crystal, symmetry, case, method, "nearest-neighbour distance dNN of Zr (neighbour: N), charge +2 [Å]", magnitude of the Zr displacement from its lattice site for defect charge +2 [Å], "nearest-neighbour distance dNN of Zr (neighbour: N), charge +1 [Å]", magnitude of the Zr displacement from its lattice site for defect charge +1 [Å], "nearest-neighbour distance dNN of Zr (neighbour: N), charge 0 [Å]", magnitude of the Zr displacement from its lattice site for defect charge 0 [Å]
CN4Si2, #41, Zr-for-C substitution (ZrC), r2SCAN meta-GGA, 1.84, 1.94, 1.90, 1.58, 1.88, 1.51